intermetallic CsMg$_4$Bi$_3$ in P4/mmm
functional: PET-OMat-S (machine-learned potential)
formation energy: -0.34 eV/atom

BaIrF$_6$ (barium iridium fluoride) in R$\bar{3}$m
functional: PBEsol
formation energy: -2.45 eV/atom